According to HSE06 hybrid DFT, a (10$\bar{1}$0) slab of In$_3$RuY$_2$ (space group P6$_3$/mmc) (15.0 Å thick) (remark: doubtful: it includes the strain energy of another functional's geometry) has a surface energy of 1.08 J/m².

According to r2SCAN+rVV10, Sb substituting for Si (site 12 of 14) in GeSi7 (space group R3m) (1 in 42) has a substitution energy of 1.14 eV.

At the DFT (PBEsol) level, substitutional Na on the Sr site in Y$_2$SrO$_4$ (space group Cmcm) (10% Na doping) shows a net spin moment of the cell of 0.947 μB and a largest spin moment on one atom of 0.048 μB.

According to PBEsol+U, a (001) slab of VMg$_4$O$_5$ (space group I4/m) (8.5 Å thick) (remark: not the ground state) has a largest spin moment on one atom of 2.692 μB.

At the PET-OMAD-S (machine-learned potential) level, substitutional W on the Ti site (site 1 of 3) in Ti$_5$C$_3$Si$_2$ MAX phase (1 in every 20 substituted) shows a substitution energy of 0.99 eV.

At the PET-OMAD-S (machine-learned potential) level, Sn$_6$SiGe$_3$ (space group Imm2) shows a bulk modulus of 49 GPa.

At the r2SCAN meta-GGA level, BiSbSi$_2$O$_7$ (space group C2) shows a mean electron effective mass of 0.70 electron masses.

At the HSE06 hybrid DFT level, AuKCl₂(1 0 0) (space group C2/m) (slab thickness = 12.2 Å) shows an ionization potential of 7.20 eV.

At the r2SCAN meta-GGA level, AlGa$_3$Sb$_4$ (space group I222) shows a density of states within about 0.4 eV of the Fermi level of 0.354 states/eV per atom.

According to r2SCAN+D3(BJ), a neutral vacancy on the Te sublattice (5-fold site) in Sc$_2$Te$_3$ (space group P$\bar{1}$) (Te-rich limit, 30-atom supercell) (remark: doubtful: it includes the strain energy of another functional's geometry) has a formation energy of 4.04 eV.

According to r2SCAN meta-GGA, a (111) thin film of Al$_2$Y$_6$C (ca. 11 Å thick, in the ordered crystal's own setting, outermost Al sites occupied by Sn) has a computed band gap of 0.00 eV.

According to PET-OMat-S (machine-learned potential), InAgY$_4$ (space group P4/mmm) (remark: without LO-TO splitting) has a highest zone-center phonon frequency of 136 cm⁻¹.

According to DFT (PBEsol), Pd$_3$CrTi$_4$ (space group P4/mmm) has a formation energy of -0.44 eV per atom.

According to r2SCAN meta-GGA, a neutral Pd vacancy (site 3 of 3) in Ca2Pd3AuSi4 (space group P-4m2) (40-atom cell, from the pure elements) has a formation energy of 1.73 eV.

According to TM, a (001) slab of Au$_3$Sc (space group Pmmn) (14.9 Å thick) has a surface energy of 1.42 J/m².

At the r2SCAN meta-GGA level, a neutral vacancy on the Se sublattice (next to 3 Ga) in a sheet of Ga$_3$InSe$_3$S (48-atom supercell) (remark: doubtful) shows an ionization potential of 5.73 eV.

According to r2SCAN meta-GGA, substitutional Sn on the Cr site in PbCr$_2$Tl$_2$O$_8$ (space group R$\bar{3}$m) (1 in every 4 substituted) has a lattice constant a of 5.998 Å, a lattice constant c of 20.34 Å, a mean distance from the doped site to its 4 nearest neighbours of 1.950 Å and a change in volume per atom of 1.978 %.

According to r2SCAN meta-GGA, substitutional Mn on the Sc site in Sc$_2$MgSi$_2$ (space group P4/mbm) (1 in every 12 substituted) has a lattice constant a of 6.870 Å, a lattice constant c of 3.906 Å, a mean distance from the doped site to its 6 nearest neighbours of 2.789 Å and a change in volume per atom of -1.085 %.

At the MS0 level, a (100) slab of MoTa (space group C2/m) (7.9 Å thick) shows a work function of 3.86 eV.

At the SevenNet-l3i5 (machine-learned potential) level, SrCaSe3S (space group Aem2) shows a shear modulus (Hill average) of 21.38 GPa, a Young's modulus (Hill average) of 54.61 GPa, a highest zone-centre vibration of the computed cell of 328.0 cm⁻¹, an energy of mixing from SrCaSe4 and SrCaS4 in the P4/nbm structure of 12.39 meV/atom, a Poisson's ratio (Hill average) of 0.277 and a longitudinal speed of sound in a polycrystal of 4.007 km/s.

According to HSE06 hybrid DFT, Cr substituting for Mo (site 1 of 2) in Ta4NbMo2C7 (space group Cm) (1 in 6) (remark: doubtful: the cell isn't fully relaxed) has a substitution energy of -0.13 eV.

According to HSE06 hybrid DFT, a (010) slab of BiPd$_4$As$_3$ (space group Imm2) (6.0 Å thick) has a computed band gap of 0.00 eV.

According to r2SCAN meta-GGA, Si substituting for Ga in Hf3GaN2 (space group P63/mmc) (12.5% Si) has a density of states within about 0.4 eV of the Fermi level of 0.309 states/eV per atom.

According to DFT (PBEsol), a (101) slab of CuNi$_2$ (space group I4$_1$/amd) (10.3 Å thick) has a net magnetic moment of 0.35 μB per atom.

According to DFT (PBEsol), the (100) surface of In6GaSn2 (space group C2/m) (18.6 Å film) has a surface energy of 0.54 J/m².

According to r2SCAN+rVV10, PbMn$_2$Sc$_2$Si (space group Imma) has a computed band gap of 0.00 eV.

At the MACE-MPA-0+D3(BJ) (machine-learned potential) level, a neutral Sb vacancy (site 4 of 4) in In3AsSb2 (space group P3m1) (36-atom cell, from the pure elements) shows a formation energy of 1.41 eV.

At the DFT (PBEsol) level, substitutional N on the O site (site 2 of 4) in BaLiPO$_4$ (space group Cc) (1 in every 24 substituted) shows a substitution energy of 5.31 eV.

At the DFT (PBEsol) level, a (110) slab of Sc$_4$Y (space group I4/mmm) (9.3 Å thick) shows a work function of 2.87 eV.

At the r2SCAN+SOC level, Sn substituting for In (5-fold site) in In3GeO6 (space group Cmc21) (1 in 12) shows a density of states within about 0.4 eV of the Fermi level of 0.085 states/eV per atom.

According to r2SCAN+rVV10, substitutional Mn on the Ru site in RuLaBa$_2$O$_6$ (space group P$\bar{1}$) (1 in every 4 substituted) (remark: not the ground state) has a computed widest gap near the Fermi level of 0.913 eV and a computed gap between filled and empty levels of 0.000 eV.

According to PET-OMAD-S (machine-learned potential), neutral antisite Ga on the Sb sublattice in GaIn$_2$AsSb$_2$ (space group I$\bar{4}$m2) (30-atom supercell, elemental reference states) has a formation energy of 1.16 eV.